We ran DFT-r2SCAN on the (100) surface of SrCaPd2Sn4 [Amm2] (ending in half a plane of SrPd over Sn) and found that its directionally averaged tensile surface stress is 1.2 N/m.
When dilute-limit W incorporation in ScGe [Cmcm, No. 63] is calculated with DFT-r2SCAN (remark: it replaces Sc; with a chemical potential of -1.79 eV for the replaced atom), the solution energy relative to the elemental solute is 1.18 eV.